trigonal Ti2W3CN4 (P3m1), (0001) in-plane biaxial strain of -1.5%; DFT-PBEsol; N(E) within ~0.2 eV of EF: 0.381 states/eV per atom; elastic strain energy: 11.81 meV atom⁻¹; mean in-plane stress σ∥ (positive = tensile): -12.75 GPa
cubic NbMoRuAu (F-43m), external pressure of 2 GPa; DFT-PBE; lattice constant a: 6.400 Å; crystallographic density Dx: 12.34 g/cm³; ⟨dNN⟩: 2.771 Å; ⟨d⟩ from the Nb site to its 8 NNs: 2.771 Å
SnGeSSe3 (Pm), +0.8% biaxial strain in the (001) plane; PBE+D3(BJ); longest Ge bond length in the first coordination shell: 2.627 Å; strain perpendicular to the (001) plane: -1.120 %
cubic VNiSi (F-43m), (111) in-plane biaxial strain of +3%; MACE-MPA-0 (machine-learned potential); average volume per atom: 14.2 Å³/atom